Computed values

compound; case; method; remark; energy change on moving the solute from a substitutional site in bulk W to the segregation site [eV]
Si solute at the Σ19 (116)/[1-10] symmetrical tilt grain boundary of bcc W; interstitial site of lowest energy, 1 impurity atom per 0.62 nm²; r2SCAN; this method missed its lab check; -1.80